cubic PrHg (100)/tetragonal MgAs4 (100) interface, coincidence cell 3; r²SCAN+rVV10; minimum interfacial distance 2.86 Å
cubic copper (110)/rhombohedral alumina (01-12) interface; r²SCAN+rVV10; minimum interfacial distance 1.97 Å; dipole-induced potential shift at the interface 0.789 eV